We ran r²SCAN on CuFe2Rh3S8 in R3m and found that its incompressibility is 106 GPa.
When C4H8Br4STe in P-1 is calculated with r2SCAN+rVV10, the incompressibility is 11 GPa.